Computed values

ordered Mg0.5Hg0.25Cd0.25Se (I-42m)
functional: GW (G0W0 from r2SCAN)
calculated band gap: 2.4 eV